tetragonal CeW<sub>2</sub>Si<sub>2</sub>C (P4/mmm, No. 123)
functional: r²SCAN
Bader partial charge averaged over Ce sites: 1.54 e
Bader partial charge averaged over W sites: 0.67 e
Bader partial charge averaged over Si sites: -0.63 e
Bader partial charge averaged over C sites: -1.62 e

monoclinic CaY<sub>2</sub>HfN<sub>4</sub> (P2/m, No. 10)
functional: r²SCAN
Bader partial charge averaged over Ca sites: 1.42 e
Bader partial charge averaged over Y sites: 1.95 e
Bader partial charge averaged over Hf sites: 2.34 e
Bader partial charge averaged over N sites: -1.92 e

orthorhombic Y<sub>3</sub>Pd<sub>2</sub>Ga<sub>7</sub> (Cmmm, No. 65)
functional: r²SCAN
Bader partial charge averaged over Y sites: 1.66 e
Bader partial charge averaged over Pd sites: -1.25 e
Bader partial charge averaged over Ga sites: -0.35 e

ZrPt2 (Pnma)
functional: r²SCAN
Bader partial charge averaged over Zr sites: 1.88 e
Bader partial charge averaged over Pt sites: -0.94 e

rhombohedral Sc<sub>2</sub>Cu<sub>3</sub>Ga (R-3m, No. 166)
functional: r²SCAN
Bader partial charge averaged over Sc sites: 1.49 e
Bader partial charge averaged over Cu sites: -0.79 e
Bader partial charge averaged over Ga sites: -0.61 e

ZrV2Pd9 (R-3m)
functional: r²SCAN
Bader partial charge averaged over Zr sites: 1.81 e
Bader partial charge averaged over V sites: 1.25 e
Bader partial charge averaged over Pd sites: -0.48 e

mackinawite (FeS) (P4/nmm)
functional: r2SCAN+rVV10
Bader partial charge averaged over Fe sites: 0.90 e
Bader partial charge averaged over S sites: -0.90 e

Ca2Au5Zn4 (Immm)
functional: r²SCAN
Bader partial charge averaged over Ca sites: 1.45 e
Bader partial charge averaged over Au sites: -0.79 e
Bader partial charge averaged over Zn sites: 0.27 e

monoclinic Sr<sub>3</sub>Ca<sub>2</sub>LaTe<sub>6</sub> (C2/m, No. 12)
functional: r2SCAN+rVV10
Bader partial charge averaged over Sr sites: 1.45 e
Bader partial charge averaged over Ca sites: 1.47 e
Bader partial charge averaged over La sites: 1.62 e
Bader partial charge averaged over Te sites: -1.48 e

hexagonal ZrRhGa (P6<sub>3</sub>/mmc, No. 194)
functional: r²SCAN
Bader partial charge averaged over Zr sites: 1.41 e
Bader partial charge averaged over Rh sites: -1.25 e
Bader partial charge averaged over Ga sites: -0.17 e

monoclinic BaSe<sub>2</sub>F<sub>10</sub> (C2/c, No. 15)
functional: r2SCAN+rVV10
Bader partial charge averaged over Ba sites: 1.79 e
Bader partial charge averaged over Se sites: 2.45 e
Bader partial charge averaged over F sites: -0.67 e

tetragonal CaHfTaIr<sub>2</sub> (I-4m2, No. 119)
functional: r²SCAN
Bader partial charge averaged over Ca sites: 1.42 e
Bader partial charge averaged over Hf sites: 1.55 e
Bader partial charge averaged over Ta sites: 1.15 e
Bader partial charge averaged over Ir sites: -2.06 e

Ba4Se3Cl (I4/mmm)
functional: r2SCAN+rVV10
Bader partial charge averaged over Ba sites: 1.36 e
Bader partial charge averaged over Se sites: -1.51 e
Bader partial charge averaged over Cl sites: -0.91 e

monoclinic NiCO<sub>4</sub> (P2<sub>1</sub>, No. 4)
functional: r2SCAN+U
Bader partial charge averaged over Ni sites: 1.43 e
Bader partial charge averaged over C sites: 2.38 e
Bader partial charge averaged over O sites: -0.95 e

Pu2C3-type Gd<sub>2</sub>C<sub>3</sub>
functional: r²SCAN
Bader partial charge averaged over Gd sites: 1.59 e
Bader partial charge averaged over C sites: -1.06 e

tetragonal Ir<sub>5</sub>CuGa<sub>4</sub> (P4/mmm, No. 123)
functional: r²SCAN
Bader partial charge averaged over Ir sites: -0.79 e
Bader partial charge averaged over Cu sites: 0.33 e
Bader partial charge averaged over Ga sites: 0.90 e